First-principles data

At the r2SCAN+rVV10 level, inverse spinel CuFe2O4 (space group Imma, No. 74) shows a heat of formation of -1.4 eV per atom. As measured, CuFe2O4 (phase not stated) has a formation enthalpy of -230.69 kcal/mol, or -1.4291 eV/atom (single crystal, 298 K).